DFT results

The band of the rock of CH3 bonded to Al (mixed with the motion of the slab's own bonds; antisymmetric Al-O stretch of O bonded to two Al and C; the lower in wavenumber of 2 such; 6 modes per cell) at the reacting site after the step O-SiMe3* + [AlMe2(OiPr)]2 → O-Al2Me3(OiPr)2* + SiMe4 (earlier: SiMe3(NMe2) binds at O-H and loses NMe2 as HNMe2) on hydroxylated (101) face of α-cristobalite SiO2 with 4.9 OH nm⁻² present as single silanols (1.6 nm² cell) was studied in r2SCAN+rVV10 (remark: the product may have lower forms; less sure, as it couples to atoms that were held), where its contrib. of named motion to band equals 42 %. Within r2SCAN on r2SCAN+rVV10 geometries, a surface Pd atom (bonded to 9 Pd, and to Al of the adsorbate; level with the adsorbate-free surface's top heavy atom; one of 2 alike) beside the adsorbed product of the step AlMe3 → AlMe2* + Me* on adsorbate-free Pd(111) (coverage 0.95 per nm²) (remark: the product may have lower forms) is found to have a net Bader charge of the palladium atom in the ground state of -0.41 e, a Bader charge on Pd in the core-hole state, including the charge of the hole of -0.14 e and a spread of the Pd 3d5/2 initial-state shifts across like atoms (highest minus lowest) of 0.06 eV.